Formula	Symmetry	Case	Functional	Remark	Effective mass of electrons [m₀]
Cs2SrCl4	I4/mmm	-	PBEsol+D3(BJ)	-	0.42
ClLi$_{4}$N	R$\bar{3}$m	+0.5% biaxial strain in the (0001) plane	GLLB-SC	doubtful	0.49
In2AlGaSbAs3	Cm	-	DFT-HSE06	-	0.05
YSc2InN4	P4/mmm	-	DFT (LDA)	-	0.16
CdZn5S4Te2	Cm	-	r2SCAN+rVV10	-	0.17
As$_{4}$CdIn$_{2}$Si	I$\bar{4}$2m	-	DFT-r2SCAN	-	0.04
Cs2SeI4	I4/mmm	-	DFT-r2SCAN	-	0.61
KRb2TlCl6	R-3	-	DFT-r2SCAN	-	0.92